a-TiO2 with an OH site density of 4.1 sites/nm², H2O adsorbed on a full inhibitor layer of acetylacetone (enol) (bound by Hacac + OH* → C5H7O2* + H2O; 2.0 per nm²), 1.46 nm² cell | r2SCAN+rVV10 (remark: one patch of a glass that a learned potential made) | nearest-neighbour distance from the molecule's O to surface H 1.68 Å | nearest-neighbour distance from the molecule's H to surface O 1.81 Å | net Bader charge of the adsorbed molecule 0.02 e
amorphous Si3N4 surface with 4.3 NH2 nm⁻² and 4.3 NH nm⁻², trimethoxy(phenyl)silane adsorbed, 1.16 nm² cell | r2SCAN+rVV10 (remark: one patch of a glass that a learned potential made; the reference surface relaxed to a lower form; the slab has a lower form) | nearest-neighbour distance from the molecule's O to surface H 2.16 Å | net Bader charge of the adsorbed molecule -0.01 e
a-SiO2 with an OH site density of 4.1 sites/nm², butyltrihydroxysilane adsorbed, 1.45 nm² cell | r2SCAN+rVV10 (remark: one patch of a glass that a learned potential made; the slab has a lower form) | nearest-neighbour distance from the molecule's O to surface H 1.68 Å | nearest-neighbour distance from the molecule's H to surface O 1.81 Å | net Bader charge of the adsorbed molecule 0.05 e
OH-passivated 4H-SiC(0001) (one Si–OH bond per topmost Si), tricarbonyl(trimethylenemethane)ruthenium adsorbed, 0.98 nm² cell | r2SCAN+rVV10 (remark: on the hexagonally stacked one of this polytype's two terraces) | nearest-neighbour distance from the molecule's O to surface H 2.35 Å | net Bader charge of the adsorbed molecule 0.00 e
a-Al2O3 with an OH site density of 7.2 sites/nm², Mo(CO)6 adsorbed on a full inhibitor layer of ethanethiol (bound by EtSH + OH* → C2H5S* + H2O; 4.5 per nm²), 1.11 nm² cell | r2SCAN+rVV10 (remark: one patch of a glass that a learned potential made; the slab has a lower form) | nearest-neighbour distance from the molecule's O to surface H 2.04 Å | elevation of the precursor's Mo above the highest non-hydrogen atom of the undisturbed layer 2.3 Å | net Bader charge of the adsorbed molecule -0.03 e
amorphous Ta2O5 with 4.7 OH per nm², tricarbonyl(trimethylenemethane)ruthenium adsorbed on a full inhibitor layer of acetic acid (bound by AcOH + OH* → C2H3O2* + H2O; 3.9 per nm²), less one molecule per cell,, 1.27 nm² cell | r2SCAN+rVV10 (remark: one patch of a glass that a learned potential made; the slab has a lower form) | nearest-neighbour distance from the molecule's O to surface H 2.24 Å | elevation of the precursor's Ru above the highest non-hydrogen atom of the undisturbed layer -1.4 Å | net Bader charge of the adsorbed molecule 0.01 e
a-MoO3 with 4.1 OH/nm² (Mo native oxide model), butylphosphonic acid adsorbed, 1.46 nm² cell | r2SCAN+rVV10 (remark: one patch of a glass that a learned potential made) | nearest-neighbour distance from the molecule's O to surface H 1.52 Å | nearest-neighbour distance from the molecule's H to surface O 1.87 Å | net Bader charge of the adsorbed molecule 0.09 e
a-HfO2 with an OH site density of 6.7 sites/nm², methoxo(methyl)bis(methylcyclopentadienyl)hafnium adsorbed on a full inhibitor layer of bis(dimethylamino)dimethylsilane (bound by SiMe2(NMe2)2 + H* → SiC4H12N* + C2H7N; 1.7 per nm²), less one molecule per cell,, 1.19 nm² cell | r2SCAN+rVV10 (remark: one patch of a glass that a learned potential made) | nearest-neighbour distance from the molecule's O to surface H 1.77 Å | elevation of the precursor's Hf above the highest non-hydrogen atom of the undisturbed layer -1.1 Å | net Bader charge of the adsorbed molecule 0.01 e
Cu2O(100) with 5.6 bridging OH per nm² (a model of copper's native oxide), bis(acetylacetonato)dicarbonylruthenium adsorbed, 1.43 nm² cell | r2SCAN+rVV10 | nearest-neighbour distance from the molecule's O to surface H 1.93 Å | net Bader charge of the adsorbed molecule -0.03 e